Computed values

formula & system & method & remark & result \\
\hline
Ca- and W-codoped o-ZrO$_2$ (Pca2₁), Ca at 3.12% and W at 3.12% of the cation sublattice & fully relaxed, single Zr$_{30}$CaWO$_{64}$ SQS & r²SCAN+rVV10 & - & ε$_r$^S (static, mean) 25.8; ε$_a$ at fixed strain (static, long axis) 21.9; b-axis static k value at fixed strain 27.6; low-frequency dielectric constant along [001], the polar axis, at constant strain 27.9 \\
perovskite-type SrZrO$_3$ in which tin replaces 6 of the zirconium atoms in 8 formula units & single stress-free SQS, space group P21/m, pseudocubic axes a ≤ b ≤ c, single-domain response at 0 K and constant strain & DFT (PBEsol) & the same calculation in r2SCAN+rVV10 missed its lab check & average static dielectric constant 19.9; static k-value in the a direction 19.3; static dielectric tensor component ε$_{bb}$ 21.5; total (ionic + electronic) dielectric constant in the c direction 19.0 \\
Ca- and Ta-codoped o-HfO$_2$ (Pca2₁), Ca at 3.12% and Ta at 6.25% of the cation sublattice & fully relaxed, single Hf$_{29}$Ta$_2$CaO$_{64}$ SQS & r²SCAN+rVV10 & - & ε$_r$^S (static, mean) 21.5; ε$_a$ at fixed strain (static, long axis) 19.2; b-axis static k value at fixed strain 23.6; low-frequency dielectric constant along [001], the polar axis, at constant strain 21.6 \\
strontium and niobium co-doped ZrO$_2$, monoclinic P21/c polymorph, 6.25% and 12.5% of cation sites respectively & fully relaxed, single Zr$_{26}$Nb$_4$Sr$_2$O$_{64}$ SQS & r²SCAN+rVV10 & - & ε$_r$^S (static, mean) 21.7; lowest eigenvalue of the clamped static dielectric tensor 17.2; second-largest principal static permittivity at constant strain 23.2; highest principal static k value at fixed strain 24.8 \\